In4NAsSb2 in P3m1 by r2SCAN → density of states N(E) averaged over approximately EF ± 0.2 eV 0.185 states/eV per atom
MnIrPt6 in I4/mmm by r2SCAN → density of states N(E) averaged over approximately EF ± 0.4 eV 0.963 states/eV per atom, maximum site-projected spin moment 4.147 Bohr magnetons
Pt2PdTeSe5 in Cm by HSEsol → calculated band gap 0.00 eV
Tl2BaCd2Se4 in C2/m by r2SCAN (remark: without LO-TO splitting) → highest-frequency Γ mode without LO–TO splitting 186 1/cm
ordered ZnSe0.2Te0.8 in I-4 by PBEsol+D3 → formation energy from the elements -0.27 eV per atom
TaVTi2Se8 in P-1 by SCAN+rVV10 → magnetization M 0.17 μ_B/atom
Ge3Si2C in P3m1, +3% shear strain between [11-20] and [0001] by HSE06 → density of states N(E) averaged over approximately EF ± 0.2 eV 0.062 states/eV per atom
C18H8N4O2 in C2/m by r2SCAN → calculated minimum direct energy gap 1.770 eV
RhPt3 in P4/nmm by PET-OMat-S (machine-learned potential) → average volume per atom 15.2 Å³/atom
rock-salt NaCl in Fm-3m by r2SCAN → effective mass of electrons 0.40 mₑ
Fe2IrRh3Pt3 in Cm by r2SCAN (remark: not the ground state) → magnetization M 0.93 μ_B/atom
Ba2ZrPbO6 in P4/mmm by MACE-MPA-0 (machine-learned potential) → Hill-averaged shear modulus GH 64.82 GPa, E_VRH 164.6 GPa, stiffness matrix element C11 223.3 GPa, stiffness matrix element C12 66.90 GPa, stiffness matrix element C13 67.65 GPa, stiffness matrix element C33 220.8 GPa
Co2GaGe in Fm-3m by LDA → density of states N(E) averaged over approximately EF ± 0.2 eV 0.675 states/eV per atom, average band velocity magnitude at EF 3.000 10⁵ m/s, spin polarization P close to the Fermi level -2.21 %, maximum site-projected spin moment 0.433 Bohr magnetons
CuAu5In2 in Pmm2, biaxially strained by +2% in the (010) plane by MACE-MPA-0 (machine-learned potential) → strain energy Es 2.875 meV/atom, mean in-plane stress σ∥ (positive = tensile) 1.240 GPa
ordered Hg0.5Mg0.5Se0.5Te0.5 in Pmn2_1 by r2SCAN → effective mass of electrons 0.11 mₑ
RuCu3Al3 in R3m, [11-20] axis strained uniaxially by +1% by HSE06 → density of states N(E) averaged over approximately EF ± 0.2 eV 0.362 states/eV per atom, strain energy Es 0.607 meV/atom, stress along the uniaxial loading direction (positive for tension) 1.213 GPa
Hf2MoPb in P4/mmm by MACE-MPA-0 (machine-learned potential) → Hill-averaged shear modulus GH 33.32 GPa, E_VRH 90.33 GPa, stiffness matrix element C11 204.0 GPa, stiffness matrix element C12 87.44 GPa, stiffness matrix element C13 99.60 GPa, stiffness matrix element C33 90.99 GPa
HfTa2VO8 in C222 by PET-OMat-S (machine-learned potential) (remark: without LO-TO splitting) → highest-frequency Γ mode without LO–TO splitting 848 1/cm
NbSnS2Se2 in C2/m by HSE06+D3(BJ) → frequency of the lowest Γ-point optical mode (negative values denote imaginary frequencies) 30.70 1/cm
TiVSn2S8 in P-3m1, -3.6% biaxial strain in the (0001) plane, other dimensions held by HSE06+D3(BJ) → calculated band gap 0.00 eV
Al3VO7 in R3m, on the lattice of Ga3VO7 by GW (G₀W₀@r2SCAN) → calculated band gap 6.09 eV
LaIrBiO6 in P-31c by SevenNet-l3i5 (machine-learned potential) → average volume per atom 15.2 Å³/atom
C2H6Cl5TaTe in Cmc21, +3.6% shear strain between [010] and [001] by HSE06+D3 → calculated band gap 2.80 eV
Zn3Y2O6 in R3m by MACE-MPA-0 (machine-learned potential) (remark: without LO-TO splitting) → highest-frequency Γ mode without LO–TO splitting 637 1/cm